crystal; space group; system; functional; remark; result
TiTa2Nb6; C2/m; -; GGA-PBEsol; -; bulk modulus K 179 GPa
hexagonal titanium zinc nitride (Ti2ZnN); P63/mmc; C_N defect, on 1 of 8 sublattice sites; HSE12; -; D(E) averaged from about 0.4 eV below to about 0.4 eV above E_F 0.307 states/eV per atom
trigonal zirconium osmium arsenide (ZrOsAs); P31m; -; MS-B86bl; doubtful: the cell's symmetry or starting geometry may have kept it from a lower structure; D(E) averaged from about 0.4 eV below to about 0.4 eV above E_F 0.475 states/eV per atom
hexagonal zirconium gallium carbide (Zr3GaC2); P63/mmc; Zr_Ga^0 defect, 36-atom simulation cell, with respect to the elemental phases; SevenNet-l3i5 (machine-learned potential); -; defect formation enthalpy ΔH_f 1.66 eV
tetragonal zirconium telluride (Zr3Te); P4/mmm; (110) surface plane, film thickness 5.2 Å; r2SCAN+D3(BJ)-ATM; -; D(E) averaged from about 0.2 eV below to about 0.2 eV above E_F 1.316 states/eV per atom
rhombohedral silver technetium bromide (Ag2TcBr6); R-3; 2D slab, 1 ML; r²SCAN; -; vacuum work function 5.97 eV
rhombohedral Ge4C (11-20) surface; R-3m; film thickness 5.6 Å; vdW-DF2; doubtful: it includes the strain energy of another functional's geometry; surface energy σ 0.27 J m⁻²
trigonal sodium lithium cobalt hydride (Na2LiCoH6); P-3m1; (11-20) surface plane, film thickness 7.5 Å; LDA; doubtful: it includes the strain energy of another functional's geometry; surface energy σ 0.52 J m⁻²
RuTlTeO6; P312; (11-20) surface, 5.3 Å film; HISS; -; largest local magnetic moment (spin contribution) 0.787 μB
copper(I) iodide; -; v_Cu^0 defect in a sheet, I-rich environment, 36 atoms per supercell; LDA; doubtful: it includes the strain energy of another functional's geometry; defect formation enthalpy ΔH_f -0.79 eV
tetragonal Zr-Ru-Rh compound Zr4RuRh; P4/mmm; -; GGA-PBEsol; without LO-TO splitting; highest-frequency Γ mode without LO–TO splitting 240 cm-1
TiMoSiC3; P3m1; -; r2SCAN+rVV10+SOC; -; D(E) averaged from about 0.4 eV below to about 0.4 eV above E_F 0.222 states/eV per atom
Ba2SrGa; P4/mmm; -; GGA-PBEsol; -; "D(E) averaged from about 0.2 eV below to about 0.2 eV above E_F 0.876 states/eV per atom; mean magnitude of the group velocity on the Fermi surface 3.156 10⁵ m/s; VRH shear modulus G 11.16 GPa; Hill-averaged Young's modulus 27.06 GPa; single-crystal elastic constant C11 35.67 GPa; single-crystal elastic constant C12 7.44 GPa"
monoclinic tin germanide (Sn5Ge7); P2; -; GGA-PBEsol; -; D(E) averaged from about 0.4 eV below to about 0.4 eV above E_F 0.097 states/eV per atom
Ge5Te6; C2/m; (110) surface, 17.5 Å film; r²SCAN; -; "mean nearest-neighbour distance 2.718 Å; z_max − z_min of the slab's atomic positions 17.55 Å; shortest interatomic distance 2.584 Å"
tetragonal Nb-Ir-In compound Nb2Ir2In (100) surface; P4/mbm; film thickness 7.7 Å; HSE; -; theoretical VBM–CBM gap 0.00 eV